Calculated properties

HSE06 hybrid DFT run on monoclinic hafnium(IV) oxide (space group P2_1/c), Tc incorporated on the Hf sublattice, charge 0, spin 3/2, about C1 symmetry, nucleus: O with 3 Hf at 2.07 to 2.13 Å, 2.71 Å from the atom with the most spin finished: integrated p spin density inside the atomic PAW sphere = 0.026 electrons
HSE06 hybrid DFT run on corundum (alumina), nearest-neighbor C_{Al}–C_{O} pair, charge 0, spin 1/2, about C1 symmetry, nucleus: O with 4 Al at 1.86 to 1.98 Å, 2.78 Å from the atom with the most spin finished: integrated p spin density inside the atomic PAW sphere = 0.028 electrons